First-principles data

Compound, Symmetry, Method, Result
lithium chlorite, "P4₂/ncm, No. 138", r2SCAN+rVV10, me* (DOS) 1.3 mₑ; conduction-band effective DOS at 300 K 3.6e+19 cm⁻³; energy separation between the two lowest conduction bands 0.12 eV; valence-band hole effective mass 4.7 mₑ; DOS effective mass m*_DOS (holes) 8.8 mₑ; effective DOS Nv (T = 300 K) 6.6e+20 cm⁻³
Cs3BP2, C2/c, r2SCAN+rVV10, me* (DOS) 1.2 mₑ; conduction-band effective DOS at 300 K 3.4e+19 cm⁻³; energy separation between the two lowest conduction bands 0.25 eV; valence-band hole effective mass 3.8 mₑ; DOS effective mass m*_DOS (holes) 8.3 mₑ; effective DOS Nv (T = 300 K) 6e+20 cm⁻³
NaAlW2O8, C2/c, r²SCAN, me* (DOS) 5.0 mₑ; conduction-band effective DOS at 300 K 2.8e+20 cm⁻³; energy separation between the two lowest conduction bands 0.14 eV; valence-band hole effective mass 6.7 mₑ; DOS effective mass m*_DOS (holes) 8.3 mₑ; effective DOS Nv (T = 300 K) 6e+20 cm⁻³
CoPtSbO6, P42nm, r2SCAN+U, me* (DOS) 17 mₑ; conduction-band effective DOS at 300 K 1.8e+21 cm⁻³; energy separation to the next conduction band of the same spin 0.00 eV; valence-band hole effective mass 4.6 mₑ; DOS effective mass m*_DOS (holes) 6.5 mₑ; effective DOS Nv (T = 300 K) 4.2e+20 cm⁻³
cesium hexachlorotitanate(III), "C2/c, No. 15", r2SCAN+U+rVV10, me* (DOS) 8.1 mₑ; conduction-band effective DOS at 300 K 5.8e+20 cm⁻³; energy separation to the next conduction band of the same spin 0.00 eV; E_CBM(opposite spin) − E_CBM 0.61 eV; valence-band hole effective mass 38 mₑ; DOS effective mass m*_DOS (holes) 7.6 mₑ
bismutocolumbite (bismuth niobate), -, r²SCAN, me* (DOS) 3.2 mₑ; conduction-band effective DOS at 300 K 1.4e+20 cm⁻³; energy separation between the two lowest conduction bands 0.00 eV; valence-band hole effective mass 3.5 mₑ; DOS effective mass m*_DOS (holes) 4.1 mₑ; effective DOS Nv (T = 300 K) 2.1e+20 cm⁻³
LiY₂PtO₆, "P2₁/c, No. 14", r²SCAN, me* (DOS) 8.1 mₑ; conduction-band effective DOS at 300 K 5.8e+20 cm⁻³; energy separation to the next conduction band of the same spin 0.00 eV; valence-band hole effective mass 4.5 mₑ; DOS effective mass m*_DOS (holes) 8.5 mₑ; effective DOS Nv (T = 300 K) 6.2e+20 cm⁻³
NaLiCuH₃, "P2₁/m, No. 11", r²SCAN, me* (DOS) 1.0 mₑ; conduction-band effective DOS at 300 K 2.7e+19 cm⁻³; energy separation between the two lowest conduction bands 0.90 eV; valence-band hole effective mass 1.1 mₑ; DOS effective mass m*_DOS (holes) 3.5 mₑ; effective DOS Nv (T = 300 K) 1.6e+20 cm⁻³
Rb₂PbBr₄, "Pbam, No. 55", r2SCAN+rVV10, me* (DOS) 2.0 mₑ; conduction-band effective DOS at 300 K 6.9e+19 cm⁻³; energy separation between the two lowest conduction bands 0.00 eV; valence-band hole effective mass 1.3 mₑ; DOS effective mass m*_DOS (holes) 1.4 mₑ; effective DOS Nv (T = 300 K) 4.2e+19 cm⁻³
RbSbOSe, "Cc, No. 9", r2SCAN+rVV10, me* (DOS) 1.5 mₑ; conduction-band effective DOS at 300 K 4.7e+19 cm⁻³; energy separation between the two lowest conduction bands 0.33 eV; valence-band hole effective mass 1.4 mₑ; DOS effective mass m*_DOS (holes) 3.4 mₑ; effective DOS Nv (T = 300 K) 1.6e+20 cm⁻³
ScTaIr₂Sb₂, "Pmn2₁, No. 31", r²SCAN, me* (DOS) 1.0 mₑ; conduction-band effective DOS at 300 K 2.6e+19 cm⁻³; energy separation between the two lowest conduction bands 0.00 eV; valence-band hole effective mass 0.64 mₑ; DOS effective mass m*_DOS (holes) 1.5 mₑ; effective DOS Nv (T = 300 K) 4.8e+19 cm⁻³
IrPS, "Pca2₁, No. 29", r²SCAN, me* (DOS) 0.61 mₑ; conduction-band effective DOS at 300 K 1.2e+19 cm⁻³; energy separation between the two lowest conduction bands 0.90 eV; valence-band hole effective mass 0.79 mₑ; DOS effective mass m*_DOS (holes) 1.8 mₑ; effective DOS Nv (T = 300 K) 5.9e+19 cm⁻³
RuW2Te4, P1, r2SCAN+rVV10, me* (DOS) 2.1 mₑ; conduction-band effective DOS at 300 K 7.7e+19 cm⁻³; energy separation between the two lowest conduction bands 0.29 eV; valence-band hole effective mass 0.93 mₑ; DOS effective mass m*_DOS (holes) 1.9 mₑ; effective DOS Nv (T = 300 K) 6.5e+19 cm⁻³
CsNa₂BSe₃, "Pmmn, No. 59", r2SCAN+rVV10, me* (DOS) 2.9 mₑ; conduction-band effective DOS at 300 K 1.2e+20 cm⁻³; energy separation between the two lowest conduction bands 0.02 eV; valence-band hole effective mass 1.1 mₑ; DOS effective mass m*_DOS (holes) 1.6 mₑ; effective DOS Nv (T = 300 K) 5.1e+19 cm⁻³
Na₈GeO₆, "P6₃cm, No. 185", r²SCAN, me* (DOS) 0.40 mₑ; conduction-band effective DOS at 300 K 6.4e+18 cm⁻³; energy separation between the two lowest conduction bands 1.04 eV; valence-band hole effective mass 13 mₑ; DOS effective mass m*_DOS (holes) 16 mₑ; effective DOS Nv (T = 300 K) 1.6e+21 cm⁻³
C13H18Cl2FeN4O, P1, r2SCAN+rVV10, me* (DOS) 10 mₑ; conduction-band effective DOS at 300 K 7.9e+20 cm⁻³; energy separation to the next conduction band of the same spin 0.08 eV; E_CBM(opposite spin) − E_CBM 0.35 eV; DOS effective mass m*_DOS (holes) 13 mₑ; effective DOS Nv (T = 300 K) 1.1e+21 cm⁻³
Na₃Li₂SbO₅, "C2/m, No. 12", r²SCAN, me* (DOS) 0.43 mₑ; conduction-band effective DOS at 300 K 7.1e+18 cm⁻³; energy separation between the two lowest conduction bands 2.37 eV; valence-band hole effective mass 5.5 mₑ; DOS effective mass m*_DOS (holes) 16 mₑ; effective DOS Nv (T = 300 K) 1.7e+21 cm⁻³
YTaPt2Sn2, Pmn21, r²SCAN, me* (DOS) 1.4 mₑ; conduction-band effective DOS at 300 K 4e+19 cm⁻³; energy separation between the two lowest conduction bands 0.00 eV; valence-band hole effective mass 0.87 mₑ; DOS effective mass m*_DOS (holes) 1.5 mₑ; effective DOS Nv (T = 300 K) 4.4e+19 cm⁻³
Y₃Mg₂TiS₈, "R3̄m, No. 166", r²SCAN, me* (DOS) 0.99 mₑ; conduction-band effective DOS at 300 K 2.5e+19 cm⁻³; energy separation to the next conduction band of the same spin 0.00 eV; E_CBM(opposite spin) − E_CBM 0.40 eV; valence-band hole effective mass 6.0 mₑ; DOS effective mass m*_DOS (holes) 7.4 mₑ
potassium dicyanamide, "P2₁/c, No. 14", r²SCAN, me* (DOS) 9.2 mₑ; conduction-band effective DOS at 300 K 7e+20 cm⁻³; energy separation between the two lowest conduction bands 0.00 eV; valence-band hole effective mass 18 mₑ; DOS effective mass m*_DOS (holes) 11 mₑ; effective DOS Nv (T = 300 K) 9.2e+20 cm⁻³
Ca₂AgZnF₈, "P1̄, No. 2", r²SCAN, me* (DOS) 14 mₑ; conduction-band effective DOS at 300 K 1.3e+21 cm⁻³; energy separation to the next conduction band of the same spin 3.45 eV; E_CBM(opposite spin) − E_CBM 3.43 eV; valence-band hole effective mass 11 mₑ; DOS effective mass m*_DOS (holes) 11 mₑ
LiSrNiF₆, "P3̄1c, No. 163", r2SCAN+U, me* (DOS) 18 mₑ; conduction-band effective DOS at 300 K 1.9e+21 cm⁻³; energy separation to the next conduction band of the same spin 1.39 eV; valence-band hole effective mass 16 mₑ; DOS effective mass m*_DOS (holes) 17 mₑ; effective DOS Nv (T = 300 K) 1.8e+21 cm⁻³
Ca₂(HF)₂(AsF₆)(HF₂)₂F, "P4₃22, No. 95", r²SCAN, me* (DOS) 1.3 mₑ; conduction-band effective DOS at 300 K 3.9e+19 cm⁻³; energy separation between the two lowest conduction bands 0.00 eV; valence-band hole effective mass 26 mₑ; DOS effective mass m*_DOS (holes) 15 mₑ; effective DOS Nv (T = 300 K) 1.4e+21 cm⁻³
Na₂AgPaS₄, "P2/m, No. 10", r²SCAN, me* (DOS) 9.9 mₑ; conduction-band effective DOS at 300 K 7.8e+20 cm⁻³; energy separation between the two lowest conduction bands 0.07 eV; valence-band hole effective mass 0.97 mₑ; DOS effective mass m*_DOS (holes) 2.5 mₑ; effective DOS Nv (T = 300 K) 9.7e+19 cm⁻³